DFT results

| compound | space group | functional | result |
|---|---|---|---|
| MgWTe3O12 | P2 | r2SCAN | energy spacing of the two uppermost valence bands 1.14 eV |
| YTiIr2Ga | I-4m2, No. 119 | r2SCAN | volume 18.4 Å³ per atom |